Calculated properties

Calculations on the (110) surface of MgAu2Sn [Fm-3m] (4.8 Å film) with DFT (PBEsol) yield a surface energy γ of 0.66 J/m2.
Calculations on the (001) surface of Ag-Al compound Ag7Al3 [P-1] (thickness t = 14.0 Å) with EAM (force field) yield a surface energy γ of 1.15 J/m2.
With r²SCAN+rVV10+SOC, we obtain for the (010) surface of HgS3Te2Zn4 [Cm] (thickness t = 8.1 Å) (remark: doubtful: it includes the strain energy of another functional's geometry) a surface energy γ of 0.42 J/m2.
Calculations on the (101) surface of Ca-Rh compound Ca2Rh [I4/mcm] (thickness t = 11.5 Å) with r²SCAN+SOC yield a surface energy γ of 0.74 J/m2.
With Stillinger-Weber (force field), we obtain for the (010) surface of CdZnS2 (cadmium zinc sulfide) [Pmc2_1] (thickness t = 13.8 Å) a surface energy γ of 0.84 J/m2.
With HSE06 hybrid DFT, we obtain for the (10-10) surface of CoNiAs (cobalt nickel arsenide) [P-62m] (thickness t = 5.2 Å) (remark: doubtful: it includes the strain energy of another functional's geometry) a surface energy γ of 1.67 J/m2.
Calculations on the (110) surface of VNbO4 (vanadium niobium oxide) [C2/m] (thickness t = 11.0 Å) with r2SCAN meta-GGA yield a surface energy γ of 0.86 J/m2.
With rev-vdW-DF2, we obtain for the (110) surface of Ti2MoAl [P4/mmm] (9.1 Å film) (remark: doubtful: it includes the strain energy of another functional's geometry) a surface energy γ of 2.32 J/m2.
Calculations on the (010) surface of BiSbSc2 [Pbcm] (thickness t = 10.8 Å) with r²SCAN+SOC (remark: doubtful: it includes the strain energy of another functional's geometry) yield a surface energy γ of 0.88 J/m2.
With r²SCAN+SOC, we obtain for the (110) surface of Nb4VC5 [C2/m] (5.9 Å film) (remark: doubtful: it includes the strain energy of another functional's geometry) a surface energy γ of 3.21 J/m2.
Calculations on the (100) surface of RuFeSi (ruthenium iron silicide) [Cmcm] (thickness t = 7.6 Å) with HSE06 hybrid DFT (remark: doubtful: it includes the strain energy of another functional's geometry) yield a surface energy γ of 2.07 J/m2.
Calculations on the (010) surface of TiAl [Pmma] (13.5 Å film) with mBEEF (remark: doubtful: it includes the strain energy of another functional's geometry) yield a surface energy γ of 1.61 J/m2.
Calculations on the (010) surface of As2Ga3InP2 [Cm] (thickness t = 4.0 Å) with BLYP+D3 (remark: doubtful: it includes the strain energy of another functional's geometry) yield a surface energy γ of 0.69 J/m2.
With MEAM (force field), we obtain for the (010) surface of V5Pd [C2/m] (9.1 Å film) a surface energy γ of 2.52 J/m2.
With MACE-MPA-0 (machine-learned potential), we obtain for the (110) surface of K3NbO2S2 [Fmm2] (thickness t = 17.2 Å) a surface energy γ of 0.28 J/m2.
With Stillinger-Weber (force field), we obtain for the (010) surface of Hg2ZnTe3 (mercury zinc telluride) [Cc] (thickness t = 20.3 Å) a surface energy γ of 0.55 J/m2.
With r2SCAN meta-GGA, we obtain for the (100) surface of Mo-Rh-Pt compound Mo2Rh2Pt5 [C2/m] (thickness t = 12.4 Å) a surface energy γ of 2.29 J/m2.
With DFT (PBEsol), we obtain for the (100) surface of MgSc2Pt2 [P4/mbm] (3.7 Å film) a surface energy γ of 1.59 J/m2.
Calculations on the (110) surface of Sr-Mg-La compound SrMg3La2 [P4/mmm] (thickness t = 8.4 Å) with r2SCAN meta-GGA yield a surface energy γ of 0.73 J/m2.
With DFT (PBEsol), we obtain for the (100) surface of RbAuSeS2 [C2/c] (9.1 Å film) (remark: doubtful: the cells may differ in a second way, such as a distortion that only some of them made, so their differences needn't come from the stated change) a surface energy γ of 0.21 J/m2.
Calculations on the (100) surface of KCdAs (potassium cadmium arsenide) [P4/nmm] (thickness t = 6.8 Å) with optB88-vdW (remark: doubtful: it includes the strain energy of another functional's geometry) yield a surface energy γ of 0.59 J/m2.
Calculations on the (100) surface of YAu2Ga2 [P4/nmm] (4.3 Å film) with PET-MAD-S 1.6 (machine-learned potential) (remark: doubtful: the cells may differ in a second way, such as a distortion that only some of them made, so their differences needn't come from the stated change) yield a surface energy γ of 1.11 J/m2.
Calculations on the (11-20) surface of CsYSnCl6 (cesium yttrium tin chloride) [P312] (thickness t = 10.8 Å) with HSE12s (remark: doubtful: it includes the strain energy of another functional's geometry) yield a surface energy γ of 0.16 J/m2.
Calculations on the (101) surface of Mo-Co-Al compound MoCo3Al2 [P4/mmm] (thickness t = 7.9 Å) with r2SCAN meta-GGA yield a surface energy γ of 3.00 J/m2.
Calculations on the (010) surface of Ni3Se4Te2 [C2/m] (thickness t = 7.3 Å) with DFT-LDA (remark: doubtful: it includes the strain energy of another functional's geometry) yield a surface energy γ of 0.80 J/m2.
With PET-OMat-S (machine-learned potential), we obtain for the (100) surface of Co-Ga compound Co3Ga [I4/mmm] (thickness t = 3.6 Å) a surface energy γ of 1.91 J/m2.
With DFT (PBEsol), we obtain for the (0001) surface of Nb-W compound NbW2 [P-3m1] (thickness t = 11.0 Å) a surface energy γ of 3.32 J/m2.
With DFT (PBEsol), we obtain for the (010) surface of MoNiP (molybdenum nickel phosphide) [Pnma] (thickness t = 10.9 Å) a surface energy γ of 2.32 J/m2.
Calculations on the (010) surface of Co-Pt-Ni compound Co2PtNi4 [Imm2] (thickness t = 5.2 Å) with EAM (force field) yield a surface energy γ of 2.14 J/m2.
Calculations on the (001) surface of Ag2ZnF5 [Cmcm] (10.6 Å film) with DFT (PBEsol) yield a surface energy γ of 0.16 J/m2.
Calculations on the (110) surface of TiMo3 [Fm-3m] (11.0 Å film) with HSE06 hybrid DFT (remark: doubtful: it includes the strain energy of another functional's geometry) yield a surface energy γ of 2.83 J/m2.
With r²SCAN+rVV10, we obtain for the (110) surface of SrCa2Zn3 [P4/mmm] (7.8 Å film) a surface energy γ of 0.82 J/m2.